WC gives ordered Mg0.5Zn0.5O (P3m1) an average volume per atom of 12 Å3/atom.
PBEsol gives LaC3O6H3 (R3m) a computed lowest direct bandgap of 4.064 eV.
PBE gives La3FeAl2O9 (P4/mmm) (+3% [001] uniaxial strain) a DOS near E_F (about ±0.4 eV) of 0.158 states/eV per atom, a spin polarization P close to the Fermi level of -47.62 % and a stress along the uniaxial loading direction (positive for tension) of 3.142 GPa.
vdW-DF2 predicts that ordered Sn0.75Si0.25O2 (R-3) has a conduction-band effective mass of 0.17 m0.
PBE predicts that MnCoTi2O6 (R3) (remark: not the ground state) has a net spin moment of 0.7 μ_B/atom.
PBE predicts that BaSrTi2O6 (Pm) ((001) plane strained biaxially by +1.2%) has a conduction-band effective mass of 0.74 m0.
SevenNet-l3i5 (machine-learned potential) gives Sn2Si3C2Ge3 (R3m) (remark: doubtful: it relaxed to a cell whose proportions differ from the given one's by over 8%) a formation enthalpy of 0.4 eV atom⁻¹.
LDA gives Fe3PdPtNi (P3m1) a density ρ of 11.94 g/cm3, a mean nearest-neighbor separation of 2.396 Å, a lattice parameter a of 4.090 Å, a unit-cell parameter c of 5.066 Å and an average Pd-site bond length (11 nearest neighbors) of 2.580 Å.
PBEsol gives InGaAl2Sb4 (Cm) an average volume per atom of 30 Å3/atom.
PBE predicts that ordered Sc0.75Al0.25N (R-3m) (remark: doubtful: the gap is so narrow that the bands may be crossed or inverted) has a computed electronic band gap of 0.1 eV.
PBEsol predicts that MgCoF4 (Cmmm) has an average volume per atom of 11 Å3/atom.
PBE+D3(BJ) gives Bi3Te2Se (P3m1) ((0001) plane strained biaxially by -2.4%) an average volume per atom of 31 Å3/atom.